[B2GP-PLYP-D3(BJ)//ωB97X-D3(BJ)] gas-phase dissociative electron attachment e⁻ + AuCl(PMe3) → Au(PMe3)⁻ (as loosely held pieces) + Cl (remark: not checked against measurements): thermochemical threshold at 0 K = 3.51 eV
[ωB97M-V//ωB97X-D3(BJ)] the gas-phase dissociative electron attachment e⁻ + W(NtBu)2(NMe2) → W(NtBu)2 + NMe2⁻ (remark: not checked against measurements; spin-contaminated): thermochemical threshold at 0 K = 3.45 eV
[PBE0-D3(BJ)//ωB97X-D3(BJ)] H⁻ + GeH₂(SH)⁺ ion-pair channel of gas-phase GeH₃(SH) under electron impact (remark: not checked against measurements): thermochemical threshold at 0 K = 10.10 eV
[PBE0-D3(BJ)//ωB97X-D3(BJ)] gas-phase dissociative ionization e⁻ + SiMe2I2 → SiMe2I + I⁺ + 2 e⁻ (remark: not checked against measurements): thermochemical threshold at 0 K = 13.62 eV